Calculated properties

* Br1 Cl4 I1 K2 S1 in I4: SOGGA calculated band gap 1.61 eV
* Al2 Cd2 O5 in R3m: r2SCAN meta-GGA (remark: doubtful: two programs disagree under PBEsol) calculated band gap 0.84 eV
* Li1 Lu1 Zn1 in P-62m: SevenNet-l3i5 (machine-learned potential) volume 20.1 Å³/atom
* RhNi3Zn4 in P4/mmm: PET-OMat-S (machine-learned potential) volume 12.5 Å³/atom
* C3 Nb1 V1 W1 in Cm: BEEF-vdW (remark: doubtful: it includes the strain energy of another functional's geometry) formation energy -0.13 eV/atom
* B1 Ga3 P4 in P-4m2: HSE06 hybrid DFT (remark: without LO-TO splitting) highest zone-center phonon frequency 660 cm-1
* Gd2Cu2GeSn in P-6m2: HSE06 hybrid DFT (remark: without LO-TO splitting) highest zone-center phonon frequency 223 cm-1
* Pb3 Te5 Zn2 in R3m: r2SCAN+rVV10+SOC formation energy -0.39 eV/atom
* C1 Ge3 Si6 in Imm2: DFT-LDA volume 18.2 Å³/atom
* Ni2Ge in P63/mmc, +1% biaxial strain in the (11-20) plane, other dimensions held: GGA-PBEsol lowest optical phonon at the zone centre (negative if imaginary) 91.22 cm⁻¹
* CaZn2As2 in P-3m1: PET-OMAD-S (machine-learned potential) bulk modulus 62 GPa
* CsCl-type MnRh: HSE06 hybrid DFT net magnetic moment 2.51 μB/atom